## Ga₃Sc [Pmmn]
DFT (r2SCAN) results
ρ: 6.09 g/cm³
formation energy ΔEcp relative to the most competing phases: 100 meV atom⁻¹
cohesive energy: 3.55 eV atom⁻¹
Fermi-level density of states: 0.38 per eV per atom

## Br₂CCr₂ [P3̄m1]
r²SCAN+rVV10 results
ρ: 5.61 g/cm³
formation energy ΔEcp relative to the most competing phases: 100 meV atom⁻¹
cohesive energy: 4.14 eV atom⁻¹

## Ba₂HfO₆Sn [P4/mmm]
hybrid DFT (HSE06) results
computed minimum direct band gap: 5.25 eV
computed band gap with SOC: 5.16 eV
ρ: 7.78 g/cm³
formation energy ΔEcp relative to the most competing phases: 5 meV atom⁻¹

## FeO₃Zn [P1̄]
r²SCAN+U results
ρ: 5.58 g/cm³
formation energy ΔEcp relative to the most competing phases: 106 meV atom⁻¹

## Br₄K₂Sr [I4̄2d]
HSEsol results
computed minimum direct band gap: 5.39 eV
ρ: 3.70 g/cm³
formation energy ΔEcp relative to the most competing phases: 21 meV atom⁻¹

## BrIn [Cmcm]
r²SCAN+rVV10 results
net magnetization: 0.00 Bohr magnetons per atom

## Co₂Cs₃Fe₂O₈ [C2], transition: Curie
r²SCAN+U fit to orders, Monte Carlo results
TC from Jij fitted to energies of spin configurations: 1126 K

## CoGe₃Se₈ [P3̄m1]
r²SCAN+rVV10 results
net magnetization: 0.00 Bohr magnetons per atom